monoclinic ZrO2, C at the O position adjacent to F at the O position (C(O)–F(O)), charge 0, spin 1/2, on the O site with 4 Zr at a mean 2.21 Å and the O site with 3 Zr at a mean 2.09 Å, about C1 symmetry, nucleus: Zr with 5 O at 2.09 to 2.17 Å, 1 F at 2.22 Å and 1 C at 2.24 Å, 2.24 Å from the atom with the most spin by r2SCAN on HSE06 geometries (remark: this charge is never the stable one; the isotropic part is numerically unsure by about 3 MHz; the isotropic part lacks core polarization; in a test radical the isotropic part was over 25% off the all-electron value) => isotropic ⁹¹Zr hyperfine coupling a -49.1 MHz